Computed values

An In atom (neighbours O at 2.13, 2.16, 2.17, 2.17, 2.18 and 2.20 Å; nearest metal In at 3.09 Å; 4.69 Å from the defect) at an O vacancy (charge +1; the missing O was bonded to 3 In and 1 Ga; nearest metals In at 2.0 Å, In at 2.1 Å, In at 2.4 Å, Ga at 2.4 Å and Ga at 2.9 Å) in a-InGaZnO₄ was studied in LAK on r²SCAN geometries (remark: a learned potential made the glass; this form is never the stable one in HSE06), where its N_s↑ − N_s↓ in the atom's PAW sphere equals 0.003 electrons, its spin-up minus spin-down p occupancy of the atom's PAW sphere equals 0.002 electrons and its d-projected spin population within the atomic PAW sphere equals 0.001 electrons.